According to DFT-LDA, SrMg3ZnO5 (Cm) (remark: doubtful: it includes the strain energy of another functional's geometry) has an enthalpy of mixing ΔH_mix from the C2/m end members SrMg4O5 and SrZn4O5 of -14.36 meV/atom.
At the HSE06 hybrid DFT level, Bi substituting for Sb (7-fold site) in Ba5Sb4 (P21/c) (1 in 16) shows a calculated width of the largest electronic gap close to EF of 0.773 eV and a calculated occupied-unoccupied gap of 0.773 eV.
At the PET-OMAD-S (machine-learned potential) level, Hf4ZrC2N3 (C2/m) shows a Voigt–Reuss–Hill shear modulus of 161.2 GPa, a polycrystalline Young's modulus (Hill) of 395.7 GPa, an isotropic Poisson ratio (VRH) of 0.228, a longitudinal wave velocity of the polycrystalline aggregate of 6.108 km/s, a vt (polycrystal) of 3.628 km/s and a Debye temperature ΘD from the average sound velocity of 525.1 K.
According to DFT-LDA, VIn7Se8 (#8) (far pair) has a M_tot per cell of 4 μB and a largest atomic spin magnetic moment of 1.787 μB.
At the r2SCAN meta-GGA level, Cr substituting for V in V2AlC MAX phase (P63/mmc) (1 in 16) shows a lattice parameter a of 2.882 Å, a c of 13.07 Å, an avg. dopant–NN distance (3 neighbors) of 1.982 Å and an atomic volume change ΔΩ/Ω0 of -0.435 %.
According to DFT (PBEsol), Y4NiPd3As4 (#6) has an average distance from Pd to its 12 nearest neighbors of 2.946 Å and an average distance from Ni to its 12 nearest neighbors of 2.907 Å.
At the WC level, the (10-10) surface of CsKNa2Te2 (P-3m1) (13.9 Å film) shows an electron affinity χ of 2.22 eV.
At the DFT (PBEsol) level, Pt-site Pd (12-fold site) in Pt5Sn2 (#123) (1 in 20) shows a substitutional energy of -0.33 eV.
At the HSE06 hybrid DFT level, ZnInNO (#26) shows a calculated bandgap energy of 1.09 eV.
According to HSE06 hybrid DFT, pyrochlore calcium pyrotantalate has a calculated width of the largest electronic gap close to EF of 3.847 eV and a calculated occupied-unoccupied gap of 3.847 eV.
At the PET-MAD-S 1.6 (machine-learned potential) level, Ta8Nb2MoW (I4/mmm) shows a V/N of 17.7 Å³/atom.
According to HISS, the (100) surface of ScPd7As2 (I4/mmm) (4.0 Å film) has a density of electronic states g(E) within roughly 0.2 eV on either side of the Fermi level of 0.313 states/eV per atom.